{"formula": "Ac2MgHfTe6", "sg": "P21/c", "case": "(102) surface", "xc": "r2SCAN+rVV10", "ionization potential [eV]": 4.5}